First-principles data

When a neutral Al interstitial in In3Al2NP4 (Cm) (30-atom cell, from the pure elements) is calculated with LDA (remark: doubtful: it includes the strain energy of another functional's geometry), the defect formation energy is 0.3 eV.